DFT results

We ran HSE06 on a regular C-C bond with added H near the interface of SiO2 on the polar faces of 4H-SiC (model 4) (interface 1 (SiO2 on the silicon face, (0001), of 4H-SiC), 1.1 Å into the 4H-SiC) (remark: one site in one model; the defect moves or rebonds away from this site; the passivant doesn't stay bonded at the defect; not checked against measurements) and found that its binding energy (positive if bound) relative to interstitial H 7.2 Å into the 4H-SiC (Fermi level at the VBM of 4H-SiC) is 1.31 eV.